CaTa2O6 (C2/m), (010) surface, 7.6 Å film; MACE-MPA-0+D3(BJ) (machine-learned potential); specific surface energy 1.10 J/m2